Hf4MoPd [P4/mmm] by MACE-MPA-0 (machine-learned potential) -> compression modulus 133 GPa
Zn3Hg3Se2Te4 [Pmm2] by r2SCAN -> unit-cell parameter a 4.367 angstrom, b 4.382 angstrom, length of lattice vector c 18.64 angstrom
Nb3NaO8 [Pmmn], nitrogen substitutional on oxygen (site 4 of 5), substituted fraction x = 1/32 by HSE06 (remark: doubtful: it includes the strain energy of another functional's geometry) -> energy of substitution 4.98 eV
PtIr [P4/nmm] by PBEsol -> volume 14.6 Å³/atom
GaFeMnMo [F-43m], germanium substitutional on gallium, substituted fraction x = 1/8 by MACE-MPA-0 (machine-learned potential) -> energy of substitution 0.32 eV
YSc2N [R-3m] by LDA -> electronic density of states near the Fermi level (within about 0.4 eV) 0.986 states/eV per atom
YZrAs [P4/nmm], (100) surface, 6.1 Å film by MS0 -> electronic density of states near the Fermi level (within about 0.2 eV) 0.989 states/eV per atom
TiHf2Mg3N6 [C2/m], (100) surface plane, d_slab = 6.6 Å by PBEsol -> surface formation energy 1.23 J/m²
PbPdLa [P-62m], (10-10) surface plane, d_slab = 20.1 Å by HSE06 -> electronic density of states near the Fermi level (within about 0.2 eV) 0.387 states/eV per atom
ZrFeZn4 [F-43m] by r2SCAN -> unit-cell parameter a 6.979 angstrom
Au3Pd [P6_3/mmc] by HSE06 (remark: doubtful) -> electronic density of states near the Fermi level (within about 0.4 eV) 0.256 states/eV per atom
SnFe5 [P-3m1], (10-10) surface plane, d_slab = 3.5 Å by HSE06 (remark: doubtful) -> spin polarization ratio near the Fermi energy 18.25 %
GaBAl3N5 [Cm] by PBEsol (remark: doubtful) -> mh* (harmonic average over directions) 0.869 m_0
NaCl-type InAs, selenium substitutional on arsenic, substituted fraction x = 1/16 by PET-OMAD-S (machine-learned potential) -> energy of substitution -0.96 eV
A15 Nb3Al [Pm-3n], Ga substituting for Al, 12.5% Ga by r2SCAN (remark: doubtful: the cells may differ in a second way, such as a distortion that only some of them made, so their differences needn't come from the stated change) -> mean dopant–neighbour distance over the 12 closest atoms 2.900 angstrom
SnSr2O4 [P4_2/ncm], molybdenum substitutional on tin, substituted fraction x = 1/4 by r2SCAN -> net μ_spin per cell 2 μB